Calculated properties

- spinel copper(II) gallate (space group #227): PET-OMat-S (machine-learned potential) lowest optical phonon at the zone centre (negative if imaginary) 119.5 cm⁻¹
- Ta₂O₅ (tantalum pentoxide) (space group #65), at 3 gigapascals: DFT-PBEsol lowest optical phonon at the zone centre (negative if imaginary) 18.46 cm⁻¹
- AgTlI₂ (space group #140), at 1 gigapascals: DFT-PBEsol lowest optical phonon at the zone centre (negative if imaginary) 22.29 cm⁻¹
- VNO₂F₆ (space group #65), at 1 gigapascals: vdW-DF2 lowest optical phonon at the zone centre (negative if imaginary) -34.67 cm⁻¹
- Cs₂MgPbTe₄ (space group #121): DFT-HSE06 lowest optical phonon at the zone centre (negative if imaginary) 38.49 cm⁻¹
- B2NSb (space group R3m): DFT-r2SCAN lowest optical phonon at the zone centre (negative if imaginary) -245.3 cm⁻¹
- BeZn₃Te₄ (space group #215), (001) biaxial strain, ε∥ = +3%, ε⊥ = 0: DFT-PBEsol lowest optical phonon at the zone centre (negative if imaginary) 57.58 cm⁻¹, mean electronic relative permittivity 8.719, long-wavelength refractive index (mean over directions) 2.953
- Zr5Co (space group P4/mmm), on the lattice of Ti5Co: DFT-r2SCAN lowest optical phonon at the zone centre (negative if imaginary) 84.96 cm⁻¹
- Cu3SbS4 (space group P-43m): DFT-r2SCAN lowest optical phonon at the zone centre (negative if imaginary) 75.35 cm⁻¹
- AgIn₂Sb (space group #8): DFT-PBEsol lowest optical phonon at the zone centre (negative if imaginary) 16.49 cm⁻¹
- Mg₃SSeTe (space group #8): DFT-r2SCAN lowest optical phonon at the zone centre (negative if imaginary) 66.28 cm⁻¹
- PbSnTe2 (space group R3m), -2.4% uniaxial strain along [1-100]: DFT (LDA) lowest optical phonon at the zone centre (negative if imaginary) 50.28 cm⁻¹
- NbIrIn (space group #189): PET-OMat-S (machine-learned potential) lowest optical phonon at the zone centre (negative if imaginary) 67.32 cm⁻¹
- ScCu₂GaO₄ (space group #164), at 4 gigapascals: DFT-PBEsol lowest optical phonon at the zone centre (negative if imaginary) 40.10 cm⁻¹, mean lattice thermal conductivity at 300 K 13.10 W/(m K), lattice thermal conductivity across the c axis at 300 K 11.48 W/(m K), lattice thermal conductivity along the c axis at 300 K 16.34 W/(m K), mean lattice thermal conductivity at 300 K with a single isotope of each element 13.28 W/(m K)
- Cs₂ScAlTe₄ (space group #5): DFT-PBEsol lowest optical phonon at the zone centre (negative if imaginary) 26.21 cm⁻¹, mean electronic relative permittivity 5.089, long-wavelength refractive index (mean over directions) 2.256
- GePtO₄ (space group #109): DFT-PBEsol lowest optical phonon at the zone centre (negative if imaginary) -31.62 cm⁻¹